Calculated properties

hydroxylated m-ZrO2(-111) with 4.5 bridging OH groups per nm², reaction O-H* + ZrBr4 → O-ZrBr3* + HBr (first ligand exchange), 1.33 nm² cell; RPBE//r2SCAN+rVV10 (remark: r2SCAN+rVV10 missed its lab check on barriers); surface reaction barrier from the adsorbed reactant, E_act 0.69 eV; energy of the transition state above the separated reactants -0.04 eV; reverse activation barrier with an intermediate as starting state 0.74 eV; overall activation energy, largest rise from any state to a later one, with desorption included 0.69 eV
H-Ge(110) surface with each top Ge atom singly terminated, etch step (*Ge)(*GeH)2Ge• + CH3F(g) → (*Ge)(*GeH)2GeF + CH3(g) (the dangling bond taking F from CH3F), 1.36 nm² cell; HSE06-D3(BJ)//r2SCAN+rVV10 with a CCSD(T) cluster correction (remark: this method missed its lab check on barriers; semilocal DFT tends to lower or remove radicals' barriers); E(TS) − E(adsorbed reactants) 1.35 eV; ΔETS vs. isolated reactants 1.20 eV; activation energy of the reverse reaction starting from the adsorbed products 1.33 eV; overall activation energy (maximum energy rise from any state to any later state, desorption included) 1.35 eV
(0001) LaF3, ligand transfer F* + AlCl(CH3)2 → CH3* + AlFCl(CH3), which hands CH3 to a top La atom (originally bonded to 9 F; already with 1 CH3 in place of as many F), 1.33 nm² cell; ωB97M-V//r2SCAN+rVV10 (remark: r2SCAN+rVV10 missed its lab check on barriers; a higher saddle may lie on the way; a lower path may exist); forward activation barrier starting from the adsorbed reactant 2.15 eV; ΔETS (relative to the separated reactants) 0.26 eV; activation energy of the reverse reaction, measured from the adsorbed products 0.52 eV
amorphous SiO2 surface with 1.4 free OH/nm², etch step (*O)Si(OH)3 + H2O(g) → *OH + Si(OH)4(g) (H2O breaking the last Si-O back bond; once the site has reacted with 2 H2O), at the Si that starts bonded to O at 1.62, O at 1.63, O at 1.63 and O at 1.64 Å, whose 1.64 Å bond breaks, 1.45 nm² cell; rev-vdW-DF2//r2SCAN+rVV10 (remark: r2SCAN+rVV10 missed its lab check on barriers; a higher saddle may lie on the way; one patch of a glass that a learned potential made; one site of one small amorphous model; the barrier may be largely the molecule's release from another site; the surface is metastable, as it has a lower form); E(TS) − E(adsorbed reactants) 1.79 eV; ΔETS vs. isolated reactants 0.62 eV; activation energy of the reverse reaction starting from the adsorbed products 0.94 eV; overall activation energy (maximum energy rise from any state to any later state, desorption included) 1.96 eV
clean (2×2)-reconstructed GaAs(111)A surface, reaction Ga(C2H5)3(g) → Ga(C2H5)2* + C2H5* (dissociative adsorption; Ga(C2H5)2 goes to the As atom and C2H5 to the Ga atom) at two bonded surface atoms (bare Ga and bare As), 1.66 nm² cell; ωB97M-V//r2SCAN+rVV10 (remark: r2SCAN+rVV10 missed its lab check on barriers); surface reaction barrier from the adsorbed reactant, E_act 0.18 eV; energy of the transition state above the separated reactants -0.81 eV; reverse barrier 0.74 eV; overall reaction barrier, maximum energy rise from any state to a subsequent state 0.18 eV
silicon-rich hydrogenated amorphous silicon nitride (SiN:H) with 13% H (modelled as Si52N56H16), reaction Si-H + NH3 → Si-NH2 + H2 of one molecule with one Si-H bond, at one 1.48 Å bond picked for a low transition state, with the attacked Si bonded to 1 H and 3 N, and the leaving H to 1 Si; rev-vdW-DF2 on r2SCAN+rVV10 geometries (remark: barely checked against measurements; the glass is a bond-switching model; other bonds change too; probably about 0.2 eV too low, to judge by coupled cluster on molecules; includes the molecule's move from another atom, where it may react more easily; a higher saddle may lie on the way); activation energy Ea from the lowest-energy pre-reaction state at the bond 1.39 eV
bare (110) face of InP, reaction Ga(C2H5)3(g) → Ga(C2H5)2* + C2H5* (dissociative adsorption; Ga(C2H5)2 goes to the P atom and C2H5 to the In atom) at two bonded surface atoms (bare In and bare P), 1.47 nm² cell; HSE06-D3(BJ)//r2SCAN+rVV10 (remark: r2SCAN+rVV10 missed its lab check on barriers; a higher saddle may lie on the way); E(TS) − E(adsorbed reactants) 0.41 eV; ΔETS (vs. separated reactants) -1.28 eV; reverse barrier 0.43 eV
(100) LiF, ligand transfer F* + SiBr4 → Br* + SiFBr3, which hands Br to a top Li atom (originally bonded to 5 F), 1.18 nm² cell; r2SCAN+rVV10 (remark: this method missed its lab check on barriers; the saddle may be that of another motion); forward activation barrier starting from the adsorbed reactant 0.90 eV; ΔETS (relative to the separated reactants) 0.45 eV; activation energy of the reverse reaction, measured from the adsorbed products 1.18 eV; overall energy barrier, desorption included (largest energy rise from any state to any later state) 0.90 eV
otherwise H-covered Ge(110), reaction CH3* + H* → CH4(g) (recombinative desorption) at two top atoms that face each other across a trough (Ge-CH3 and Sn-H), 1.36 nm² cell; rev-vdW-DF2//r2SCAN+rVV10 (remark: r2SCAN+rVV10 missed its lab check on barriers); Ea from the start of the path 1.84 eV; reverse reaction barrier relative to the adsorbed product state 1.43 eV
clean platinum (111) surface, reaction TiCl3* → TiCl2* + Cl* (further dissociation; following TiCl4 → TiCl3* + Cl*; the grafted Ti is bonded to three Pt of the surface), 1.07 nm² cell; RPBE//r2SCAN+rVV10 (remark: not checked against measurements; a higher saddle may lie on the way; its electronic state is in doubt; the saddle covers only part of the step; the saddle may be that of another motion); activation energy Ea 0.64 eV; reverse barrier 0.11 eV
(100)-(2×1) Si0.5Ge0.5 with one Cl on each dimer atom, etch step (*Ge)(*Si)GeCl2 + Cl(g) → (*Ge)GeCl3 + *Si• (Cl• breaking the Ge-Si back bond, from the Ge side; once the site has reacted with 1 Cl2), at a site where one Ge atom starts bonded to Cl at 2.18, Cl at 2.27, Si at 2.44, Ge at 2.53 Å, 1.22 nm² cell; rev-vdW-DF2//r2SCAN+rVV10 (remark: r2SCAN+rVV10 missed its lab check on barriers; includes the strain of a crowded layer; one random arrangement of the alloy; semilocal DFT tends to lower or remove radicals' barriers; the path was followed in a higher electronic state; the saddle may be that of another motion); forward activation barrier starting from the adsorbed reactant 0.35 eV; reverse barrier 1.90 eV
amorphous TiSi2O6 network, reaction Ti-O + NH3 → Ti-NH2 + H-O of one molecule with one Ti-O bond, at one 1.79 Å bond picked as typical, with the attacked Ti bonded to 4 O, and the leaving O to 1 Si and 1 Ti at an angle of 129° to the bond; r2SCAN+rVV10 (remark: barely checked against measurements; a learned potential made the glass; other bonds change too; probably about 0.2 eV too low, to judge by coupled cluster on molecules; the search is unsure in glasses with a metal; includes the molecule's move from another atom, where it may react more easily; the attacked bond doesn't fully break); activation energy Ea from the lowest-energy pre-reaction state at the bond 2.16 eV